First-principles data

Task: estimate the HSE06 hybrid DFT result for the (101) surface plane of InCa₄Sb in P4/mmm (8.6 Å film).
Answer: calculated VBM–CBM gap 0.4 eV

Q: What does DFT (PBEsol) give for the (112̄0) surface plane of cesium hexafluoroaurate(V) (CsAuF₆) in R3̄m (4.0 Å film)?
A: The calculated VBM–CBM gap is 2.4 eV.